SSeTa (R3m) | r2SCAN | E_form: -1.06 eV per atom
AuBiLi2 (Fm-3m) | r2SCAN | E_form: -0.43 eV per atom
palladium diarsenide (PdAs2) (C2/c) | r2SCAN+rVV10 | E_form: -0.33 eV per atom
Lu3S4 (I4/mmm) | r2SCAN | E_form: -2.25 eV per atom
Ca6N (P-3m1) | BEEF-vdW | E_form: -0.29 eV per atom
Ca2PI (R-3m) | r2SCAN+rVV10 | E_form: -1.65 eV per atom
ytterbium(II) bromide (YbBr2) (Pbcn) | r2SCAN+rVV10 | E_form: -2.17 eV per atom
lithium sodium sulfate (NaLiSO4) (Pnma) | r2SCAN | E_form: -2.00 eV per atom